Crystal, Symmetry, Functional, Remark, Energy of mixing from CsPbCl2Br and CsPbI2Br in the P4/mmm structure [meV/atom]
orthorhombic Br2 Cl3 Cs2 I1 Pb2, Fmmm, DFT-PBEsol, doubtful: the cell and its end members may not have kept one structure, 6.1